At the B2GP-PLYP-D3(BJ)//ωB97X-D3(BJ) level, the gas-phase DEA reaction RhOBr2 + e⁻ → RhBr2⁻ + O (remark: not checked against measurements) shows a thermochemical threshold at 0 K of 0.62 eV. At the ωB97M-V//ωB97X-D3(BJ) level, the gas-phase dissociative ionization e⁻ + C2H3F → CH2=CF + H⁺ + 2 e⁻ (parent molecule: fluoroethylene) shows a thermochemical threshold at 0 K of 18.25 eV. According to r²SCAN-D4//ωB97X-D3(BJ), electron ionization of gaseous Fe(CO)5 with neutral loss of Fe(CO)4 to leave CO⁺ and 2 free electrons (remark: the double hybrid and the other functionals disagree; a ground state's spin is unsure) has a thermochemical threshold at 0 K of 15.70 eV. According to PBE0-D3(BJ)//ωB97X-D3(BJ), the gas-phase ion-pair formation e⁻ + MoSF4 → MoF4⁺ + S⁻ + e⁻ (remark: not checked against measurements) has a thermochemical threshold at 0 K of 11.05 eV. According to CCSD(T)//ωB97X-D3(BJ), the gas-phase ion-pair dissociation e⁻ + CF3CO → CF2CO⁺ + F⁻ + e⁻ (parent molecule: trifluoroacetyl radical) (remark: not checked against measurements) has a thermochemical threshold at 0 K of 9.93 eV. At the PBE0-D3(BJ)//ωB97X-D3(BJ) level, the gas-phase electron-impact dissociative ionization e + Ti(SH)4 → Ti(SH)3⁺ + SH + 2e (remark: not checked against measurements) shows a thermochemical threshold at 0 K of 10.83 eV. According to PBE0-D3(BJ)//ωB97X-D3(BJ), electron-impact ion-pair formation of Ti⁺ and Br⁻ from gas-phase TiBr (remark: not checked against measurements) has a thermochemical threshold at 0 K of 7.23 eV. According to r²SCAN-D4//ωB97X-D3(BJ), dissociative ionization of gas-phase POCl by electron impact to give PO⁺ + Cl + 2e⁻ (remark: not checked against measurements) has a thermochemical threshold at 0 K of 12.45 eV. At the CCSD(T)//ωB97X-D3(BJ) level, the gas-phase dissociative electron attachment e⁻ + Si(O)H → SiH⁻ + O (remark: not checked against measurements) shows a thermochemical threshold at 0 K of 4.72 eV. At the CCSD(T)//ωB97X-D3(BJ) level, the reaction FCN(g) + e⁻ → N⁺(g) + CF⁻(g) + e⁻ (parent molecule: cyanogen fluoride) (remark: not checked against measurements) shows a thermochemical threshold at 0 K of 21.21 eV. According to ωB97M-V//ωB97X-D3(BJ), the gas-phase ion-pair formation e⁻ + Sn(OtBu)3 → Sn(OtBu)2⁻ + OtBu⁺ (rearranged) + e⁻ (remark: not checked against measurements) has a thermochemical threshold at 0 K of 6.60 eV. At the B2GP-PLYP-D3(BJ)//ωB97X-D3(BJ) level, the gas-phase ion-pair formation e⁻ + GeH2(PMe3) → GeH(PMe3)⁺ + H⁻ + e⁻ (remark: not checked against measurements) shows a thermochemical threshold at 0 K of 8.44 eV. According to PBE0-D3(BJ)//ωB97X-D3(BJ), the gas-phase ion-pair formation e⁻ + SnMe3(NHtBu) → SnMe2(NHtBu)⁺ + CH3⁻ + e⁻ (remark: not checked against measurements) has a thermochemical threshold at 0 K of 8.75 eV. At the r²SCAN-D4//ωB97X-D3(BJ) level, dissociative ionization of gas-phase AlCl3 by electron impact to give AlCl2⁺ + Cl + 2e⁻ (remark: not checked against measurements) shows a thermochemical threshold at 0 K of 12.82 eV. According to r²SCAN-D4//ωB97X-D3(BJ), the gas-phase dissociative electron attachment e⁻ + SiEt3Cl → SiEt3⁻ + Cl (remark: not checked against measurements) has a thermochemical threshold at 0 K of 4.13 eV. At the PBE0-D3(BJ)//ωB97X-D3(BJ) level, the gas-phase dissociative electron attachment e⁻ + HfMeCl3 → HfMeCl2 + Cl⁻ (remark: not checked against measurements) shows a thermochemical threshold at 0 K of 1.84 eV. According to B2GP-PLYP-D3(BJ)//ωB97X-D3(BJ), the gas-phase dissociative electron attachment e⁻ + WH2F4 → WH2F3 + F⁻ (remark: not checked against measurements) has a thermochemical threshold at 0 K of 1.51 eV. At the B2GP-PLYP-D3(BJ)//ωB97X-D3(BJ) level, the gas-phase ion-pair formation e⁻ + Zn(OSiMe3) → Zn⁺ + OSiMe3⁻ + e⁻ (remark: not checked against measurements) shows a thermochemical threshold at 0 K of 8.44 eV. At the B2GP-PLYP-D3(BJ)//ωB97X-D3(BJ) level, the gas-phase dissociative electron attachment e⁻ + SiH(NHtBu)2 → Si(NHtBu)2 + H⁻ (remark: not checked against measurements) shows a thermochemical threshold at 0 K of 1.18 eV. According to B2GP-PLYP-D3(BJ)//ωB97X-D3(BJ), the gas-phase ion-pair dissociation e⁻ + Ge(GeH3)Cl3 → Ge(GeH3)Cl2⁺ + Cl⁻ + e⁻ (remark: not checked against measurements) has a thermochemical threshold at 0 K of 7.77 eV. At the B2GP-PLYP-D3(BJ)//ωB97X-D3(BJ) level, the gas-phase dissociative electron attachment e⁻ + HfCpCl3 → HfCpCl2⁻ + Cl (remark: not checked against measurements; a ground state's spin is unsure) shows a thermochemical threshold at 0 K of 4.33 eV. According to ωB97M-V//ωB97X-D3(BJ), the gas-phase dissociative electron attachment e⁻ + CoH(chd) → CoH⁻ + chd (chd: 1,3-cyclohexadiene) (remark: not checked against measurements; a ground state's spin is unsure) has a thermochemical threshold at 0 K of 1.01 eV. At the PBE0-D3(BJ)//ωB97X-D3(BJ) level, the gas-phase ion-pair formation e⁻ + CCl2Br → CCl2⁺ + Br⁻ + e⁻ (remark: not checked against measurements) shows a thermochemical threshold at 0 K of 8.17 eV. At the ωB97M-V//ωB97X-D3(BJ) level, the gas-phase dissociative ionization e⁻ + TaOCl3 → TaOCl2⁺ + Cl + 2 e⁻ (remark: not checked against measurements) shows a thermochemical threshold at 0 K of 13.56 eV. According to r²SCAN-D4//ωB97X-D3(BJ), electron ionization of gaseous TaCl5(OH2) with neutral loss of TaCl5 to leave H2O⁺ and 2 free electrons (remark: not checked against measurements) has a thermochemical threshold at 0 K of 13.07 eV. At the B2GP-PLYP-D3(BJ)//ωB97X-D3(BJ) level, the gas-phase electron-impact dissociative ionization e + Bi(SiH3)3 → Bi(SiH3)2⁺ + SiH3 + 2e (remark: not checked against measurements) shows a thermochemical threshold at 0 K of 9.75 eV. According to B2GP-PLYP-D3(BJ)//ωB97X-D3(BJ), the gas-phase dissociative ionization e⁻ + Mo(cod) → Mo + cod⁺ + 2 e⁻ (cod: 1,5-cyclooctadiene) (remark: not checked against measurements) has a thermochemical threshold at 0 K of 10.55 eV. At the r²SCAN-D4//ωB97X-D3(BJ) level, the gas-phase dissociative ionization e⁻ + RhCp(CO)(OH2) → Rh(CO)(OH2) + Cp⁺ + 2 e⁻ (remark: not checked against measurements) shows a thermochemical threshold at 0 K of 11.06 eV. At the CCSD(T)//ωB97X-D3(BJ) level, the BF + Cl⁻ channel of DEA to gaseous BFCl (remark: not checked against measurements) shows a thermochemical threshold at 0 K of -0.82 eV. At the B2GP-PLYP-D3(BJ)//ωB97X-D3(BJ) level, the gas-phase ion-pair dissociation e⁻ + LaCl3(OH2) → LaCl2(OH2)⁺ + Cl⁻ + e⁻ (remark: not checked against measurements) shows a thermochemical threshold at 0 K of 7.32 eV. According to r²SCAN-D4//ωB97X-D3(BJ), the gas-phase ion-pair formation e⁻ + SiH(OMe) → Si(OMe)⁺ + H⁻ + e⁻ (remark: not checked against measurements) has a thermochemical threshold at 0 K of 8.73 eV. At the CCSD(T)//ωB97X-D3(BJ) level, the gas-phase DEA reaction IrH(CO) + e⁻ → Ir(CO)⁻ + H (remark: not checked against measurements) shows a thermochemical threshold at 0 K of 1.37 eV.